DFT results

Q: What does r2SCAN + T-matrix and Boltzmann transport give for the Clᵢ defect in diamond (C) (charge state -1, free-carrier scattering neglected) (remark: this method missed its lab check on dopants that give free carriers)?
A: The critical defect density n_c for a 10% loss of lattice thermal conductivity (LTC) at room temperature is 1.5e+18 per cm³ and the critical defect density n_c for a 50% loss of lattice thermal conductivity (LTC) at room temperature is 2e+19 per cm³.

Task: estimate the r2SCAN + T-matrix and Boltzmann transport result for the Ir(Ga) defect in GaN (defects of charge +2, no scattering by free electrons or holes, mean over crystal directions) (remark: this method missed its lab check on dopants that give free carriers; the defect's scattering is probably a little low).
Answer: critical defect density n_c for a 10% loss of lattice thermal conductivity (LTC) at room temperature 2.4e+18 per cm³ and critical defect density n_c for a 50% loss of lattice thermal conductivity (LTC) at room temperature 4.2e+19 per cm³

Q: What does PBEsol (partly with r2SCAN force constants) + T-matrix and Boltzmann transport give for F on N's site in BN (space group F-43m) (charge +2, no free-carrier scattering) (remark: the same calculation in r2SCAN missed its lab check on dopants that give free carriers; the defect's scattering is probably a little low)?
A: The critical defect density n_c for a 10% loss of lattice thermal conductivity (LTC) at room temperature is 7e+18 per cm³ and the critical defect density n_c for a 50% loss of lattice thermal conductivity (LTC) at room temperature is 1.1e+20 per cm³.

Q: What does PBEsol (partly with r2SCAN force constants) + T-matrix and Boltzmann transport give for the O vacancy in β-Ga₂O₃ (space group No. 12) (neutral defect on the three-coordinate oxygen site adjoining two Ga-centered octahedra, averaged over crystal directions) (remark: the same calculation in r2SCAN missed its lab check; a lower structure may have been missed; this charge state may not be the stable one)?
A: The critical defect density n_c for a 10% loss of lattice thermal conductivity (LTC) at room temperature is 3.2e+19 per cm³ and the critical defect density n_c for a 50% loss of lattice thermal conductivity (LTC) at room temperature is 6.9e+20 per cm³.

Task: estimate the HSE06 (partly with r2SCAN force constants) + T-matrix and Boltzmann transport result for the W(Ga) defect in GaAs (q = +1, 2 unpaired spins, without phonon-carrier scattering) (remark: the same calculation in r2SCAN missed its lab check on dopants that give free carriers; the defect's scattering is probably a little low; leaves out scattering by the defect's spin or reorientation).
Answer: critical defect density n_c for a 10% loss of lattice thermal conductivity (LTC) at room temperature 1e+19 per cm³ and critical defect density n_c for a 50% loss of lattice thermal conductivity (LTC) at room temperature 1.5e+20 per cm³

Task: estimate the PBEsol (partly with r2SCAN force constants) + T-matrix and Boltzmann transport result for the Bᵢ defect in β-SiC (charge state +1, free-carrier scattering neglected) (remark: the same calculation in r2SCAN missed its lab check on dopants that give free carriers; the defect's scattering is probably a little low; may not be converged in the phonon mesh; from a small supercell, whose images affect the defect strongly).
Answer: critical defect density n_c for a 10% loss of lattice thermal conductivity (LTC) at room temperature 1e+19 per cm³ and critical defect density n_c for a 50% loss of lattice thermal conductivity (LTC) at room temperature 2e+20 per cm³

Task: estimate the PBEsol (partly with r2SCAN force constants) + T-matrix and Boltzmann transport result for the C(Si) defect in Si (neutral charge state) (remark: the same calculation in r2SCAN missed its lab check).
Answer: critical defect density n_c for a 10% loss of lattice thermal conductivity (LTC) at room temperature 2.6e+19 per cm³ and critical defect density n_c for a 50% loss of lattice thermal conductivity (LTC) at room temperature 6.1e+20 per cm³

Q: What does PBEsol (partly with r2SCAN force constants) + T-matrix and Boltzmann transport give for the W(B) defect in zinc-blende BP (charge state -1, free-carrier scattering neglected) (remark: the same calculation in r2SCAN missed its lab check on dopants that give free carriers; from a small supercell, whose images affect the defect strongly)?
A: The critical defect density n_c for a 10% loss of lattice thermal conductivity (LTC) at room temperature is 9.4e+17 per cm³ and the critical defect density n_c for a 50% loss of lattice thermal conductivity (LTC) at room temperature is 1.8e+19 per cm³.